DFT results

compound  case  functional  minimum N-Hf distance between adsorbate N and surface Hf [Å]  shortest donor-H-to-acceptor distance in O-H···N hydrogen bonds from the surface [Å]  largest-magnitude change in W-N bond length on adsorption (signed) [Å]  largest-magnitude change in C-N bond length on adsorption (signed) [Å]  largest-magnitude change in C-H bond length on adsorption (signed) [Å]
W(NtBu)2(NMe2)2 adsorbed on hydroxylated monoclinic HfO2(-111), with 2.3 terminal OH, 2.3 bridging OH and 2.3 H2O per nm²  molecular adsorption, coverage 0.57 nm⁻²  r²SCAN+rVV10  3.06  1.83  0.044  0.024  -0.013